Simulation summary

compound, symmetry, method, result
BrLaO₂Sr, Cmmm, r²SCAN+D3, magnetic moment 0.00 μB per atom
CrN₂Sc, C2/c, HSE, computed band gap 2.43 eV